Calculations on B3 beryllium sulfide with optPBE-vdW yield an electron effective mass of 0.38 electron masses.
Calculations on Cd5HgO6 (C2/m) with r²SCAN yield a volume of 13.4 Å³ per atom.
Calculations on the lead cadmium telluride PbCd₂Te₃ (P3m1, trigonal) with N12 yield a volume of 38.4 Å³ per atom.
With GW (G0W0@HSE06), we obtain for C₃H₅N₉ (P1̄, triclinic) (-1.5% biaxial strain in the (001) plane) a calculated smallest direct gap of 6.916 eV.
With r²SCAN, we obtain for the lithium ruthenium oxide LiRuO₃ (R3̄, rhombohedral) a volume of 10.5 Å³ per atom.
With r²SCAN, we obtain for the rubidium magnesium cadmium fluoride Rb₂MgCdF₆ (Fm3̄m, cubic) a bulk modulus of 73 GPa.
Calculations on RbK₂Cu₃Bi₂ intermetallic (R3̄m, rhombohedral) with HSE yield a calculated band gap of 1.72 eV.
With PET-MAD-S 1.6 (machine-learned potential), we obtain for trirutile lithium hexafluorotitanate (+0.8% biaxial strain in the (100) plane) an energy relative to the unstrained cell of 0.434 meV/atom and a mean in-plane stress, positive in tension of 0.822 GPa.
With HSE, we obtain for K2TaNbO6 (Imm2) a lattice constant a of 5.672 Å, a lattice constant b of 7.937 Å, a lattice constant c of 5.687 Å, a density of 5.812 g/cm³ and a mean distance to the nearest neighbour of 2.085 Å.
Calculations on a 2D sheet of TaSSe with GGA-PBEsol yield a density of states within about 0.2 eV of the Fermi level of 0.806 states/eV per atom.
With rVV10, we obtain for fcc Ar (Fm-3m) (at 6 GPa) a volume of 24.0 Å³ per atom.
With MACE-MPA-0 (machine-learned potential), we obtain for Sr₂Au₂Bi intermetallic (Cmmm, orthorhombic) (remark: without LO-TO splitting) a highest zone-center phonon of 108 cm⁻¹.
Calculations on Pb4SSe2Te (Imma) (Imma order with 62% unlike pairs) with r²SCAN yield a volume of 30.3 Å³ per atom.
Calculations on the potassium calcium tin oxide K₂CaSnO₄ (P2/m, monoclinic) with r²SCAN yield a formation energy of -2.17 eV per atom.
Calculations on AgNCO (Cmcm, orthorhombic) with HSE06+D3 (remark: doubtful: it relaxed to a cell whose proportions differ from the given one's by over 8%) yield a calculated smallest direct gap of 3.768 eV.
With GGA-PBEsol, we obtain for vacancy-ordered double perovskite rubidium hexachlorostannate (on the lattice of Cs2SnCl6) a mean distance to the nearest neighbour of 2.717 Å and a mean distance from the Rb site to its 12 nearest neighbours of 3.653 Å.
Calculations on Ag₂CuIn intermetallic (P3m1, trigonal) (at 16 GPa) with r²SCAN yield a calculated band gap of 0.00 eV.
Calculations on Hf₄Fe₄Au₂Rh₂AlIn₃ (Fmm2, orthorhombic) with PET-OMat-S (machine-learned potential) yield a formation energy of -0.34 eV per atom.
With GGA-PBEsol, we obtain for the barium hafnium zirconium arsenide Ba₃HfZr₂As₆ (C2/m, monoclinic) an elastic Debye temperature of 274.1 K.
With PET-OMat-S (machine-learned potential), we obtain for Y₇LuC₃N (R3m, rhombohedral) a volume of 22.1 Å³ per atom.
Calculations on Rb₂NaNF₆ (Fm3̄m, cubic) (on the lattice of Cs2NaNF6) with CAM-B3LYP yield a calculated smallest direct gap of 7.213 eV.
With r²SCAN, we obtain for TiNb₂Al intermetallic (P4₂/mmc, tetragonal) (on the lattice of TiNb2Sn) a mean distance to the nearest neighbour of 2.687 Å and a mean distance from the Al site to its 12 nearest neighbours of 2.953 Å.
With vdW-DF-cx, we obtain for LaCoAlGa (Cmc21) a volume of 18.3 Å³ per atom.
With GGA-PBEsol, we obtain for ordered Mg₁.₇₅Cd₀.₂₅Si (P4̄3m, cubic) a volume of 21.0 Å³ per atom.